Computed values

A sheet of monoclinic ordered Hf0.5Zr0.5Se1.5Te0.5 (Pm, monoclinic) (2 layers) was studied in PBEsol (remark: doubtful), where its density of states within about 0.2 eV of the Fermi level equals 0.134 states/eV per atom.
Within PBEsol+D3(BJ), rhombohedral InGaNSb (R3m, rhombohedral) is found to have a density of states within about 0.2 eV of the Fermi level of 0.240 states/eV per atom.
Within r2SCAN, the (001) surface of Mg2LaNi (Cmcm) (8.2 Å film) is found to have a density of states within about 0.2 eV of the Fermi level of 0.631 states/eV per atom.
Within PBE+D3, the (111) facet of cubic LuH2 (14.5 Å film) is found to have a density of states within about 0.2 eV of the Fermi level of 0.160 states/eV per atom.
The (100) facet of monoclinic RuIr6 (C2/m, monoclinic) (8.5 Å film) was studied in PBEsol, where its density of states within about 0.2 eV of the Fermi level equals 1.222 states/eV per atom.
The (311) facet of antifluorite Be2B (11.0 Å film) was studied in PBEsol+D3(BJ), where its density of states within about 0.2 eV of the Fermi level equals 0.319 states/eV per atom.
Within revPBE, the (10-10) facet of hexagonal WAl5 (P6_322, hexagonal) (4.3 Å film) is found to have a density of states within about 0.2 eV of the Fermi level of 0.688 states/eV per atom.
The (100) facet of tetragonal Ag2NiSn (P4/nmm, tetragonal) (8.3 Å film) was studied in LDA (VWN), where its density of states within about 0.2 eV of the Fermi level equals 0.437 states/eV per atom.
Within PBE+D3(BJ), a sheet of 1T-TaSe2 (P-3m1) (1 layer) is found to have a density of states within about 0.2 eV of the Fermi level of 0.608 states/eV per atom.
A sheet of orthorhombic NbWSe4 (Pmn2_1, orthorhombic) (1 layer) was studied in PBE+D3(BJ), where its density of states within about 0.2 eV of the Fermi level equals 0.454 states/eV per atom.
The (100) facet of orthorhombic CaMg (Cmmm, orthorhombic) (3.9 Å film) was studied in PBE, where its density of states within about 0.2 eV of the Fermi level equals 0.975 states/eV per atom.
Within PBE, orthorhombic TaWGe2Si2 (Amm2, orthorhombic) is found to have a density of states within about 0.2 eV of the Fermi level of 0.251 states/eV per atom.
Within r2SCAN+rVV10, the (11-20) facet of rhombohedral Hf2Zr2C3N (R-3m, rhombohedral) (8.2 Å film) is found to have a density of states within about 0.2 eV of the Fermi level of 0.246 states/eV per atom.
Within r2SCAN, tetragonal HfZr2N3 (I4/mmm, tetragonal) is found to have a density of states within about 0.2 eV of the Fermi level of 0.304 states/eV per atom.
A (110) film of TiN (about 8 Å thick) was studied in PBE, where its density of states within about 0.2 eV of the Fermi level equals 0.511 states/eV per atom.
The (100) surface of Ag2CoSn (P4/nmm) (8.2 Å film) was studied in PBE, where its density of states within about 0.2 eV of the Fermi level equals 0.849 states/eV per atom.